Task: estimate the r2SCAN+rVV10 result for tetragonal AgIn$_{5}$Se$_{4}$S$_{4}$ (space group #111).
Answer: V/N 26.9 Å³/atom

Q: What does r2SCAN give for monoclinic La$_{6}$Ir$_{3}$Sn (space group #11)?
A: The V/N is 30.6 Å³/atom.